Computed values

When ethylcyclopentadienyl elimination from surface-bound Al(N(CH₃)₂)2(EtCp) to Al(N(CH₃)₂)2* + EtCp* on the Al/Ru-terminated (110) surface of RuAl is calculated with rev-vdW-DF2 (remark: this method puts whole depositions too far uphill; an adsorbate's ring lies on the surface, and has nearly left its metal), the reaction energy (each species adsorbed separately) is 0.09 eV. We ran rev-vdW-DF2 on r2SCAN+rVV10 geometries on the reaction Ta-N + H2 → Ta-H + H-N of one molecule with one Ta-N bond in amorphous Ta3N5 (at one 2.18 Å bond picked as typical, with the attacked Ta bonded to 6 N, and the leaving N to 3 Ta at angles of 92° and 95° to the bond) (remark: the same calculation in r2SCAN+rVV10 missed its lab check on reaction energies; a learned potential made the glass; other bonds change too; the search is unsure in glasses with a metal; the attacked bond doesn't fully break) and found that its reaction energy (from the free gas and the empty glass, negative if favourable) is 0.60 eV. When the reaction SiH3CH3* → CH3* + SiH3* on Ru/Si-terminated CsCl-type RuSi(110) precovered with 6.2 CO per nm² (0.97 nm² cell) is calculated with rev-vdW-DF2 (remark: not checked against measurements; it may split as it lands; the surface itself rearranges), the reaction energy (each species adsorbed separately) is 0.20 eV. We ran optB88-vdW//rev-vdW-DF2 on the reaction Ni(Me-amd)2* + O* → Ni(CH3NC(CH3)NCH2)(Me-amd)* + OH* on Ni(111) (Me-amd: N,N'-dimethylacetamidinate) (remark: this method puts whole depositions too far uphill) and found that its reaction energy (each species adsorbed separately) is 0.04 eV. When the reaction Hf(cyclo[CCHCHCHCH])Cp(NH)* → HfCp(NH)* + cyclo[CCHCHCHCH]* on Hf/N-terminated HfN(100) is calculated with rev-vdW-DF2 (remark: this method puts whole depositions too far uphill), the reaction energy (each species adsorbed separately) is 1.03 eV. We ran rev-vdW-DF2 on the reaction Cu(hfac)(vtms)* → Cu(hfac)* + vtms* on Al/Cu-terminated η2-CuAl(001) (axes b < c < a) (hfac: hexafluoroacetylacetonate, vtms: vinyltrimethylsilane, SiC5H12) (remark: this method puts whole depositions too far uphill) and found that its reaction energy (each species adsorbed separately) is -0.63 eV. We ran RPBE//rev-vdW-DF2 on the elementary step CH₂NH₂* → CH₂NH* + H* on D0₂₃-type ZrAl₃(110) with Al termination (remark: not checked against measurements) and found that its reaction energy (each species adsorbed separately) is 0.49 eV. We ran RPBE//rev-vdW-DF2 on CH₃CH(CH₂)CH₃ ligand loss from Al(CH₃CH(CH₂)CH₃)Cl* to give AlCl* and CH₃CH(CH₂)CH₃* on the Al-terminated (100) surface of NiAl (remark: this method puts whole depositions too far uphill) and found that its reaction energy (each species adsorbed separately) is -0.57 eV. We ran HSE06-D3(BJ)//r2SCAN+rVV10 on the reaction CH3* + H* → CH4(g) (recombinative desorption) at two bonded surface atoms (Ga-CH3 and Sb-H) on otherwise clean GaSb(110) surface (1.58 nm² slab cell) (remark: not checked against measurements) and found that its reaction energy (to the separated products) is -0.28 eV, its reaction energy (to the adsorbed products, before desorption) is -0.51 eV and its desorption energy of the gaseous product is 0.23 eV. We ran RPBE//r2SCAN+rVV10 on the etch step (*N)2(*NH)GaBr → the surface without it + GaBr(g) (GaBr leaving; once the site has reacted with 1 HBr) on bare GaN(101̄0) slab (periodic slab with a lateral area of 0.99 nm²) (remark: not checked against measurements) and found that its reaction energy (to the separated products) is 4.88 eV and its desorption energy of the gaseous product is 2.21 eV. When the reaction PH3(g) → PH2* + H* (dissociative adsorption; PH2 goes to the Al rest atom and H to the Al adatom) at an adatom and the nearest rest atom (bare Al and bare Al) on 2×2 Al-adatom reconstruction of clean AlN(0001) (periodic cell with a 1.00 nm² cross section) is calculated with r2SCAN+rVV10 (remark: not checked against measurements; one fragment hasn't reached its own site; other bonds change too), the reaction energy (from the separated reactants to the product) is -2.12 eV. When bond scission in SiCl₄* giving SiCl₃* + Cl* on Si-terminated tetragonal WSi₂(112) after adsorption of an additional 14.5 Si atoms nm⁻² (simulation cell of 1.24 nm² in the surface plane) is calculated with RPBE//rev-vdW-DF2 (remark: not checked against measurements; an adsorbed state may be short-lived; the surface itself rearranges; the search may have missed a lower arrangement of the layer), the reaction energy (each species adsorbed separately) is -1.50 eV. When CH₄* scission to CH₃* + H* on Si-terminated CoSi₂ (111) precovered by 5.4 CH₃ nm⁻² (simulation cell of 1.12 nm² in the surface plane) is calculated with optB88-vdW//rev-vdW-DF2 (remark: not checked against measurements; the surface itself rearranges; the layer rearranges into a lower form than its reference), the reaction energy (each species adsorbed separately) is -0.54 eV. We ran optB88-vdW//rev-vdW-DF2 on the reaction TiCp2(NH)* + H* → TiCp(NH)* + CpH* on N/Ti-terminated TiN(100) (remark: this method puts whole depositions too far uphill) and found that its reaction energy (each species adsorbed separately) is 0.52 eV. We ran optB88-vdW//rev-vdW-DF2 on the reaction AlF* + H* → Al* + HF* on Pt(111) (remark: this method puts whole depositions too far uphill) and found that its reaction energy (each species adsorbed separately) is 2.33 eV. We ran rev-vdW-DF2 on the dissociation step *CHCCHC → *CHCCH + *C on the (100) facet of Rh (remark: not checked against measurements) and found that its reaction energy (each species adsorbed separately) is -0.34 eV.